Calculated properties

The recoil ejection of Hf from the surface of rearranged form of bare monoclinic HfO2(001), then modified (O replaced by S: 0.9 per nm²) (kick along the outward normal to the Hf atom, which has 5 Hf-O and 1 Hf-S bonds to the surface and lies 0.88 Å below the highest atom, 1.06 nm² cell at 0 K, one trajectory after a recoil of 15.38 eV, the departing fragment being the kicked atoms with any ligands that hung on them, less any that have broken away) was studied in r²SCAN molecular dynamics (remark: may be off, as the trajectory didn't conserve energy well), where its retarding force on the leaving fragment at 14.25 fs equals 4.51 eV/Å, its retarding force on the leaving fragment at 26.31 fs equals 4.08 eV/Å, its retarding force on the leaving fragment at 42.06 fs equals 3.26 eV/Å, its retarding force on the leaving fragment at 59.28 fs equals 3.40 eV/Å, its retarding force on the leaving fragment at 74.28 fs equals 6.92 eV/Å and its retarding force on the leaving fragment at 100.18 fs equals 2.24 eV/Å.
The recoil ejection of GaCl from the surface of initially bare amorphous InGaZnO4, then with 7.7 HCl per nm² added (kick along the outward normal to the group GaCl as a whole with ligands that it shared with its neighbours, which has 3 Ga-O, 1 Ga-Cl and 1 Cl-Zn bonds to the surface and whose Ga lies 4.11 Å below the highest atom, 1.16 nm² cell at 0 K, one trajectory after a recoil of 12.54 eV, the departing fragment being the kicked atoms with any ligands that hung on them, less any that have broken away) was studied in r²SCAN molecular dynamics (remark: may be off, as the trajectory didn't conserve energy well; a learned potential made the glass), where its retarding force on the leaving fragment at 11.8 fs equals 5.20 eV/Å, its retarding force on the leaving fragment at 23.8 fs equals 3.43 eV/Å, its retarding force on the leaving fragment at 37.3 fs equals 2.89 eV/Å, its retarding force on the leaving fragment at 50.8 fs equals 3.18 eV/Å, its retarding force on the leaving fragment at 68.8 fs equals 1.67 eV/Å and its retarding force on the leaving fragment at 87.68 fs equals 2.97 eV/Å.
Within r²SCAN molecular dynamics, the recoil ejection of SO from the surface of 1L MoS2 + 8.6 O nm⁻² (kick along the outward normal to the group SO as a whole, which has 2 S-O bonds to the surface and whose S lies 3.25 Å below the highest atom, 1.40 nm² cell at 0 K, one trajectory after a recoil of 3.075 eV, the departing fragment being the kicked atoms with any ligands that hung on them, less any that have broken away) (remark: may be off, as the trajectory didn't conserve energy well) is found to have a retarding force on the leaving fragment at 146.37 fs of 0.20 eV/Å, a retarding force on the leaving fragment at 179.37 fs of -0.65 eV/Å, a retarding force on the leaving fragment at 215.36 fs of -0.27 eV/Å, a retarding force on the leaving fragment at 263.36 fs of 0.08 eV/Å, a retarding force on the leaving fragment at 314.36 fs of 0.54 eV/Å and a retarding force on the leaving fragment at 377.36 fs of 0.58 eV/Å.